First-principles data

## tetragonal BiInNbO₆ (P4₂nm)
r2SCAN meta-GGA results
imaginary part of the interband dielectric function at 0.5 eV: 11
imaginary part of the interband dielectric function at 0.75 eV: 0.81
imaginary part of the interband dielectric function at 1 eV: 0.01
imaginary part of the interband dielectric function at 1.25 eV: 0.08
imaginary part of the interband dielectric function at 1.5 eV: 0.40
imaginary part of the interband dielectric function at 2 eV: 2.9

## tetragonal MgAgZn₂ (P4mm)
r2SCAN meta-GGA results
imaginary part of the interband dielectric function at 0.5 eV: 50
imaginary part of the interband dielectric function at 0.75 eV: 73
imaginary part of the interband dielectric function at 1 eV: 42
imaginary part of the interband dielectric function at 1.25 eV: 43
imaginary part of the interband dielectric function at 1.5 eV: 47
imaginary part of the interband dielectric function at 2 eV: 31

## monoclinic Y₃RuBr₃ (P2₁/m)
r2SCAN+rVV10 results
imaginary part of the interband dielectric function at 0.5 eV: 9.7
imaginary part of the interband dielectric function at 0.75 eV: 3.9
imaginary part of the interband dielectric function at 1 eV: 5.1
imaginary part of the interband dielectric function at 1.25 eV: 2.7
imaginary part of the interband dielectric function at 1.5 eV: 3.9
imaginary part of the interband dielectric function at 2 eV: 7.0

## rhombohedral Sc₂RhAl₃ (R-3m)
r2SCAN meta-GGA results
imaginary part of the interband dielectric function at 3 eV: 9.6
imaginary part of the interband dielectric function at 5 eV: 8.3

## tetragonal Ti₄MnFe (P4/mmm)
r2SCAN meta-GGA results
imaginary part of the interband dielectric function at 0.5 eV: 35
imaginary part of the interband dielectric function at 0.75 eV: 41
imaginary part of the interband dielectric function at 1 eV: 31
imaginary part of the interband dielectric function at 1.25 eV: 33
imaginary part of the interband dielectric function at 1.5 eV: 31
imaginary part of the interband dielectric function at 2 eV: 26

## Ba2RhCu (R3m)
r2SCAN+rVV10 results
imaginary part of the interband dielectric function at 0.5 eV: 52
imaginary part of the interband dielectric function at 0.75 eV: 34
imaginary part of the interband dielectric function at 1 eV: 22
imaginary part of the interband dielectric function at 1.25 eV: 13
imaginary part of the interband dielectric function at 1.5 eV: 11
imaginary part of the interband dielectric function at 2 eV: 12

## hexagonal Th₆PdSb₂ (P-62m)
r2SCAN+rVV10 results
imaginary part of the interband dielectric function at 3 eV: 9.8
imaginary part of the interband dielectric function at 5 eV: 9.4

## tetragonal Mg₅Rh₂AgIn₂ (P4/mbm)
r2SCAN meta-GGA results
imaginary part of the interband dielectric function at 0.5 eV: 83
imaginary part of the interband dielectric function at 0.75 eV: 63
imaginary part of the interband dielectric function at 1 eV: 56
imaginary part of the interband dielectric function at 1.25 eV: 33
imaginary part of the interband dielectric function at 1.5 eV: 23
imaginary part of the interband dielectric function at 2 eV: 18

## orthorhombic MgAuZn₄ (Cmcm)
r2SCAN meta-GGA results
imaginary part of the interband dielectric function at 3 eV: 8.4
imaginary part of the interband dielectric function at 5 eV: 2.5

## Y6Bi3SbTe2 (C2/m)
r2SCAN+rVV10 results
imaginary part of the interband dielectric function at 0.5 eV: 2.1
imaginary part of the interband dielectric function at 0.75 eV: 0.56
imaginary part of the interband dielectric function at 1 eV: 1.1
imaginary part of the interband dielectric function at 1.25 eV: 3.9
imaginary part of the interband dielectric function at 1.5 eV: 4.8
imaginary part of the interband dielectric function at 2 eV: 7.7

## ScZr2Pd3 (P4/mmm)
r2SCAN meta-GGA results
imaginary part of the interband dielectric function at 0.5 eV: 65
imaginary part of the interband dielectric function at 0.75 eV: 41
imaginary part of the interband dielectric function at 1 eV: 28
imaginary part of the interband dielectric function at 1.25 eV: 20
imaginary part of the interband dielectric function at 1.5 eV: 14
imaginary part of the interband dielectric function at 2 eV: 6.8

## orthorhombic La₃Ag₅Zn₆ (Immm)
r2SCAN meta-GGA results
imaginary part of the interband dielectric function at 0.5 eV: 96
imaginary part of the interband dielectric function at 0.75 eV: 72
imaginary part of the interband dielectric function at 1 eV: 46
imaginary part of the interband dielectric function at 1.25 eV: 34
imaginary part of the interband dielectric function at 1.5 eV: 24
imaginary part of the interband dielectric function at 2 eV: 16

## hexagonal Y₃PtZn₃Si₂ (P-62m)
r2SCAN meta-GGA results
imaginary part of the interband dielectric function at 3 eV: 16
imaginary part of the interband dielectric function at 5 eV: 9.2

## orthorhombic LuTc₄Ge₂ (Cmmm)
r2SCAN meta-GGA results
imaginary part of the interband dielectric function at 0.5 eV: 54
imaginary part of the interband dielectric function at 0.75 eV: 38
imaginary part of the interband dielectric function at 1 eV: 15
imaginary part of the interband dielectric function at 1.25 eV: 16
imaginary part of the interband dielectric function at 1.5 eV: 23
imaginary part of the interband dielectric function at 2 eV: 19

## tetragonal Ca₄LaSe₅ (I4/mmm)
r2SCAN+rVV10 results
imaginary part of the interband dielectric function at 0.5 eV: 0.08
imaginary part of the interband dielectric function at 0.75 eV: 6.7
imaginary part of the interband dielectric function at 1 eV: 4.1
imaginary part of the interband dielectric function at 1.25 eV: 1.3
imaginary part of the interband dielectric function at 1.5 eV: 0.92
imaginary part of the interband dielectric function at 2 eV: 0.89

## Mg2Pt2Zn3 (C2/m)
r2SCAN meta-GGA results
imaginary part of the interband dielectric function at 3 eV: 13
imaginary part of the interband dielectric function at 5 eV: 6.6

## tetragonal MgGa₈ (I4/mmm)
r2SCAN meta-GGA results
imaginary part of the interband dielectric function at 0.5 eV: 313
imaginary part of the interband dielectric function at 0.75 eV: 179
imaginary part of the interband dielectric function at 1 eV: 97
imaginary part of the interband dielectric function at 1.25 eV: 61
imaginary part of the interband dielectric function at 1.5 eV: 46
imaginary part of the interband dielectric function at 2 eV: 19

## tetragonal CoIr (P4/mmm)
r2SCAN meta-GGA results
imaginary part of the interband dielectric function at 0.5 eV: 141
imaginary part of the interband dielectric function at 0.75 eV: 119
imaginary part of the interband dielectric function at 1 eV: 89
imaginary part of the interband dielectric function at 1.25 eV: 69
imaginary part of the interband dielectric function at 1.5 eV: 53
imaginary part of the interband dielectric function at 2 eV: 37

## monoclinic Mg₂Ni₂In (C2/c)
r2SCAN meta-GGA results
imaginary part of the interband dielectric function at 0.5 eV: 94
imaginary part of the interband dielectric function at 0.75 eV: 60
imaginary part of the interband dielectric function at 1 eV: 37
imaginary part of the interband dielectric function at 1.25 eV: 31
imaginary part of the interband dielectric function at 1.5 eV: 25
imaginary part of the interband dielectric function at 2 eV: 19

## GdYbCd2 (Fm-3m)
r2SCAN meta-GGA results
imaginary part of the interband dielectric function at 3 eV: 8.4
imaginary part of the interband dielectric function at 5 eV: 4.7

## hexagonal SrRh₃Ga₂ (P6/mmm)
r2SCAN meta-GGA results
imaginary part of the interband dielectric function at 0.5 eV: 22
imaginary part of the interband dielectric function at 0.75 eV: 37
imaginary part of the interband dielectric function at 1 eV: 55
imaginary part of the interband dielectric function at 1.25 eV: 31
imaginary part of the interband dielectric function at 1.5 eV: 15
imaginary part of the interband dielectric function at 2 eV: 13

## CaYS2 (P4/mmm)
r2SCAN meta-GGA results
imaginary part of the interband dielectric function at 3 eV: 0.22
imaginary part of the interband dielectric function at 5 eV: 4.7

## tetragonal VFeNiGa (I-4m2)
r2SCAN meta-GGA results
imaginary part of the interband dielectric function at 0.5 eV: 42
imaginary part of the interband dielectric function at 0.75 eV: 39
imaginary part of the interband dielectric function at 1 eV: 30
imaginary part of the interband dielectric function at 1.25 eV: 25
imaginary part of the interband dielectric function at 1.5 eV: 27
imaginary part of the interband dielectric function at 2 eV: 28

## orthorhombic Ca₃AgSn (Cmcm)
r2SCAN meta-GGA results
imaginary part of the interband dielectric function at 0.5 eV: 51
imaginary part of the interband dielectric function at 0.75 eV: 29
imaginary part of the interband dielectric function at 1 eV: 30
imaginary part of the interband dielectric function at 1.25 eV: 26
imaginary part of the interband dielectric function at 1.5 eV: 25
imaginary part of the interband dielectric function at 2 eV: 11

## hexagonal ScAg₂Al (P6₃/mmc)
r2SCAN meta-GGA results
imaginary part of the interband dielectric function at 3 eV: 10
imaginary part of the interband dielectric function at 5 eV: 8.2

## ZnGa4Al7 (P-3m1)
r2SCAN meta-GGA results
imaginary part of the interband dielectric function at 3 eV: 6.0
imaginary part of the interband dielectric function at 5 eV: 1.1

## tau-MnAl (P4/mmm)
r2SCAN meta-GGA results
imaginary part of the interband dielectric function at 0.5 eV: 43
imaginary part of the interband dielectric function at 0.75 eV: 42
imaginary part of the interband dielectric function at 1 eV: 33
imaginary part of the interband dielectric function at 1.25 eV: 30
imaginary part of the interband dielectric function at 1.5 eV: 23
imaginary part of the interband dielectric function at 2 eV: 18

## orthorhombic Ba₂ZnGa₂ (Immm)
r2SCAN meta-GGA results
imaginary part of the interband dielectric function at 0.5 eV: 31
imaginary part of the interband dielectric function at 0.75 eV: 18
imaginary part of the interband dielectric function at 1 eV: 16
imaginary part of the interband dielectric function at 1.25 eV: 15
imaginary part of the interband dielectric function at 1.5 eV: 14
imaginary part of the interband dielectric function at 2 eV: 14

## orthorhombic ordered Hf₁.₅Zr₀.₅Co (Pmc2₁)
r2SCAN meta-GGA results
imaginary part of the interband dielectric function at 0.5 eV: 48
imaginary part of the interband dielectric function at 0.75 eV: 30
imaginary part of the interband dielectric function at 1 eV: 23
imaginary part of the interband dielectric function at 1.25 eV: 25
imaginary part of the interband dielectric function at 1.5 eV: 27
imaginary part of the interband dielectric function at 2 eV: 21

## orthorhombic Ca₂Au₃Sb (Pmm2)
r2SCAN meta-GGA results
imaginary part of the interband dielectric function at 3 eV: 11
imaginary part of the interband dielectric function at 5 eV: 5.9

## monoclinic Sr₃Y₄S₈ (C2/m)
r2SCAN+rVV10 results
imaginary part of the interband dielectric function at 0.5 eV: 0.95
imaginary part of the interband dielectric function at 0.75 eV: 1.4
imaginary part of the interband dielectric function at 1 eV: 0.83
imaginary part of the interband dielectric function at 1.25 eV: 0.55
imaginary part of the interband dielectric function at 1.5 eV: 0.65
imaginary part of the interband dielectric function at 2 eV: 0.52

## orthorhombic MgZr₂In₅ (Pbam)
r2SCAN meta-GGA results
imaginary part of the interband dielectric function at 3 eV: 15
imaginary part of the interband dielectric function at 5 eV: 12